DFT results

Formula, Space group, Case, Method, Remark, Result
hexagonal Co2Nb(10-10) surface, No. 194, 4.1 Å film, PBEsol, -, total magnetic moment per atom 0.32 μB/atom
monoclinic Bi3Na6K6Sb, No. 8, -, r²SCAN, -, computed band gap 0.51 eV
TaNi5, C2/m, "(100) surface, 11.4 Å film", PBEsol, -, surface energy per unit area 2.72 J/m2
MgZrO3, R-3, "Li substituting for Mg, 1 in 8", r²SCAN, -, net spin magnetic moment per cell 1 μB; largest atomic spin magnetic moment 0.122 μB
hexagonal TiLa3Sb5, No. 193, "antimony-site gallium (8-fold site), 1 in 20", r²SCAN, -, substitution energy 1.40 eV
hexagonal CrMo2VN4(11-20) surface, No. 187, 4.1 Å film, r²SCAN, -, E_vac − E_F 4.08 eV
Pb4GeTe5, I4, "(110) surface, 21.3 Å film", HSEsol, -, computed band gap 1.37 eV
monoclinic AuBaSbTe3(010) surface, No. 11, 6.7 Å film, HSEsol, -, conduction band minimum below the vacuum level 3.53 eV
orthorhombic BiF3(100) surface, No. 62, 16.3 Å film, HSE12s, -, computed lowest direct bandgap 6.003 eV
tetragonal TiZrLaBaN5, No. 139, -, PET-MAD-S 1.6 (machine-learned potential), -, modulus of rigidity (Hill average) 57.28 GPa; polycrystalline Young's modulus (Hill) 151.3 GPa; highest Γ-point phonon frequency of the simulation cell 796.3 1/cm; ΔE_mix vs. P4/mmm BaLaTi2N5 and P4/mmm BaLaZr2N5 3.538 meV atom⁻¹; isotropic Poisson ratio (VRH) 0.321; longitudinal sound velocity v_l (polycrystalline) 6.072 km/s
orthorhombic InSc2N3, No. 63, "indium-site tin, 12.5% Sn", r²SCAN, -, computed maximum gap around the Fermi energy 1.220 eV; computed gap between the highest occupied and lowest unoccupied levels 0.000 eV
rhombohedral FeYGe2(11-20) surface, No. 166, 4.0 Å film, PBEsol+DMFT, not the ground state, largest long-lived d-shell local moment in the paramagnetic state 2.126 μB; largest instantaneous d-shell magnetic moment 2.458 μB